Within r²SCAN, a Zn atom (bonded to 5 O; to 4 O without the defect; 2.49 Å from the defect) at interstitial H (charge +1; as a hydroxyl; nearest metals Zn at 2.5 Å, Zn at 2.5 Å, Ga at 2.7 Å, Zn at 2.9 Å and Zn at 3.3 Å) in amorphous gallium-zinc oxide (1:5 Ga:Zn) (remark: not checked against measurements; a learned potential made the glass; without the cell's charged background, about 0.2 eV higher per unit of positive charge; with the core hole its sign may differ) is found to have an initial-state Zn 1s core-level binding energy shift relative to the Zn average in the defect-free film of 0.49 eV and a Zn 1s BE shift (initial state only, same atom, defective minus pristine) of 0.23 eV.

Within r²SCAN ΔSCF on r²SCAN+rVV10 geometries, a Ni atom (in C3NiO3; bonded to 3 C, and to O of the surface) of the adsorbed product of the step Ni(CO)4 → Ni(CO)3* + CO on hydroxylated m-HfO$_{2}$(-111) with terminal and bridging OH coverages of 2.3 and 2.3 nm⁻² (surface concentration Γ = 0.76 nm⁻²) (remark: not checked against measurements; the product may have lower forms; less sure for a transition metal in a compound) is found to have a Ni 2p3/2 binding energy shift relative to Ni bonded to 4 C in gas-phase Ni(CO)$_{4}$ of -2.00 eV, an initial-state part of BE(Ni 2p3/2) − BE(2p3/2 of Ni bonded to 4 C in Ni(CO)$_{4}$ gas) of -0.90 eV and a Ni 2p3/2 final-state shift (screening part only) vs. Ni bonded to 4 C in Ni(CO)$_{4}$(g) of -1.10 eV.

Within r²SCAN+rVV10, the band of the symmetric C-H stretch of CH3 bonded to Si (3 modes per cell) at the reacting site before the step SiMe3* → SiMe2* + Me* (earlier: SiMe3(NMe2) dissociates at its bond to NMe2) on bare Ir(111) (1.0 nm² cell) (remark: such values missed their lab check in r2SCAN+rVV10) is found to have an intensity-weighted band center in the harmonic approximation of 2985 cm-1, a band position with Morse anharmonic correction of 2855 cm-1 and a harmonic frequency ω of the deuterated analog (D for H) of 2144 cm-1.

Within PBEsol ΔSCF on r²SCAN+rVV10 geometries, an As atom (bonded to 3 H, and to Ga of the surface) of intact adsorbed AsH3 on bare, unpassivated (10-10) GaN (surface concentration Γ = 1.01 nm⁻²) (remark: its lab check passed, but had no case like this; its calibration, in a metal, may not carry over) is found to have an As 3d5/2 BE (vs. E$_{vac}$ of the adsorbate-free surface, one-point calibration to experiment) of 48.42 eV.